Computed values

Task: estimate the r2SCAN meta-GGA result for ZnAu$_3$Cu$_2$ in Cmmm, #65.
Answer: interband ε2 (0.5 eV) 39, interband ε2 (0.75 eV) 16, interband ε2 (1 eV) 6.6, interband ε2 (1.25 eV) 3.2, interband ε2 (1.5 eV) 1.9 and interband ε2 (2 eV) 2.7

Task: estimate the r2SCAN+rVV10 result for Zn$_2$LaCa$_2$Si$_2$ in R$\bar{3}$m, #166.
Answer: interband ε2 (3 eV) 8.9 and interband ε2 (5 eV) 7.7